First-principles data

At the DFT (r2SCAN) level, rhombohedral Sc₃C (No. 166) shows a V/N of 19.8 Å³/atom.
At the DFT (PBEsol) level, trigonal CaIr₂O₆(112̄0) surface (No. 162) (thickness t = 10.5 Å) (remark: doubtful) shows a surface energy γ of 1.28 J/m2.
According to DFT-LDA, a (110) film of Sc₄Ru₃Si (thickness t ≈ 9 Å (ordered-cell indices), Os substitution at the outermost Ru sites) has a work function of 4.47 eV.
According to hybrid DFT (HSE06), hexagonal SrAl (No. 194) has an electronic DOS in a window of about ±0.2 eV centered on the Fermi energy of 0.421 states/eV per atom.
According to MACE-MPA-0 (machine-learned potential), Nb4Co4SiGe3 (P-43m) has a V/N of 15.6 Å³/atom.
At the MS-PBEl level, orthorhombic Mg₂GeO₄(110) surface (No. 55) (thickness t = 8.9 Å) shows an electron affinity χ of 3.01 eV.
According to OFR2, a neutral vacancy on the Sc sublattice in rhombohedral Sc₂InGa₂N₅ (No. 166) (supercell of 40 atoms) (remark: doubtful: the moment doesn't fit the electron count, so bands are partly filled on this k-mesh) has a calculated largest eigenvalue gap in the neighborhood of the Fermi level of 1.161 eV and a calculated occupied-unoccupied gap of 0.000 eV.
According to DFT (r2SCAN), tetragonal Sr₄Mg₃Al(110) surface (No. 123) (thickness t = 8.6 Å) has a work function of 2.86 eV.